Calculations on tetragonal (P42/nmc) ZrO2 with Al on 6.25% of the cation sites and compensating vacancies on 1.56% of the O sites (clamped to the polar phase's (111) plane at -2% biaxial strain, in its own lowest orientation, one quasi-random Zr30Al2O63 cell) with r²SCAN (remark: not checked against measurements; the tetragonal cell is distorted, and is tetragonal only on average) yield an orientationally averaged ε_∞ of 4.88. With r²SCAN, we obtain for the Σ3(110)/(114)[1-10] asymmetric tilt boundary of body-centered cubic niobium (remark: not checked against measurements) a reversible work of separation into plain, relaxed crystal faces of 3.71 J/m^2 and a W_sep (perfect crystal, cleaved on the boundary planes) of 4.76 J/m^2. With scalar-relativistic r2SCAN, we obtain for an isolated system of one neutral arsenic atom and one neutral lanthanum atom (zero of energy at infinitely separated atoms, lowest electronic state obtained) (remark: not checked against measurements) an interatomic potential at 0.7 Å of 880.2 eV, an interatomic potential at 0.8 Å of 528.8 eV, an interatomic potential at 0.9 Å of 328.5 eV and an interatomic potential at 1 Å of 213.5 eV. With HSE, we obtain for a F interstitial defect next to an As-for-Si substitution in low quartz (SiO2) (lowest formation energy configuration for each q) (remark: the supercell may bias an open shell's anisotropy; not checked against measurements) a strain derivative of the defect formation energy, dE_f/dε, for biaxial tension in the (001) plane, q = +1, E_F at the VBM of -13 meV/%, a strain derivative of the defect formation energy for uniaxial stress along [100] (tensile strain positive), charge state +1, E_F at the VBM, minimum over defect orientations of -25 meV/% and a formation energy change per unit tensile strain under [100] uniaxial stress, highest value over orientations, q = +1, E_F at the valence band maximum of 8 meV/%.